Computed values

Calculations on BaAu2SnSe2S2 (space group C2) with PET-OMat-S (machine-learned potential) yield a Hill-averaged shear modulus GH of 7.27 GPa, a Young's modulus E in the Hill approximation of 19.78 GPa, an ω_max(Γ) of the simulation cell of 308.7 cm⁻¹, an alloy formation enthalpy from the I222 parent compounds BaAu2SnS4 and BaAu2SnSe4 of 3.811 meV per atom, an isotropic Poisson ratio (VRH) of 0.360 and a longitudinal wave velocity of the polycrystalline aggregate of 2.322 km s⁻¹.
Calculations on a (100) film of Zr2Co2Sn (about 11 Å thick (on the ordered crystal's own axes), with Mn for the outermost Co) with DFT-PBEsol yield a net magnetic moment μ of 0.5 μB per atom.